Simulation summary

Task: estimate the RPBE result for tetragonal PdO (at 15 gigapascals).
Answer: lowest optical phonon at the zone centre (negative if imaginary) 151.1 cm⁻¹

Task: estimate the DFT-r2SCAN result for NbZr<sub>2</sub>CN<sub>2</sub> in I4mm.
Answer: density of states within about 0.2 eV of the Fermi level 0.295 states/eV per atom